DFT results

r²SCAN gives Hf$_3$SiC [Cmcm, no. 63] (-2.4% biaxial strain in the (001) plane) a DOS within ~0.2 eV of E$_F$ of 0.489 states/eV per atom, a total energy per atom referenced to zero strain of 20.48 meV atom⁻¹ and a direction-averaged in-plane stress σ$_{ip}$ (positive for tension) of -8.637 GPa. TPSS predicts that Hg$_5$Zn$_3$Se$_4$Te$_4$ [Cm, no. 8] (remark: doubtful: it includes the strain energy of another functional's geometry) has a formation energy from the elements of -0.3 eV atom⁻¹.